| crystal | space group | system | functional | remark | result |
|---|---|---|---|---|---|
| diniobium nitride | P3̄1m | vacancy-mediated migration of Ir, substitutional on the Nb site, paired with V_Nb | r²SCAN | - | QTAIM (Bader) net atomic charge of Ir at the saddle point -0.55 e; m_Ir at the TS 0 μ_B; V_rel (saddle point) -4.8 Å^3; nearest iridium-nitrogen distance at the transition state 2.07 Å |
| Si-terminated TaSi₂(101̄2) slab with Ir substituted at one Si site 0.4 Å below the surface | - | - | r2SCAN+rVV10 on rescaled rev-vdW-DF2 geometries | the same calculation in rev-vdW-DF2 missed its lab check on pure metals | substitution energy of Ir for Si relative to bulk Ir and bulk Si 1.05 eV; segregation energy relative to the equivalent site 4.2 Å below the surface (negative if this site is favored) -0.29 eV |
| monoclinic HfO2 | P21/c | Nb on Hf's site next to a vacancy of O, charge 0, spin 1/2, on the O site with 4 Hf at a mean 2.20 Å, about C1 symmetry, nucleus: Hf with 6 O at 2.02 to 2.26 Å, 3.33 Å from the atom with the most spin | HSE | hardly checked against measurements for such a metal; the isotropic part lacks core polarization | isotropic hyperfine coupling constant of ¹⁷⁷Hf -13.1 MHz; ¹⁷⁷Hf dipolar HFC A_dip (A∥ = A_iso + 2A_dip) -1.20 MHz |
| the aqueous reaction H2O2 + Si(OH)3(SiH2PH2) → H2O + Si(OH)3(OSiH2PH2) | - | undissociated molecules at 1 mol/L in pure water, no explicit solvent | LC-ωPBE-D3(BJ)/SMD//B3LYP-D4 | checked against only a few measurements | free-energy change ΔG from reactants to products at 25 °C -539.2 kJ mol⁻¹ |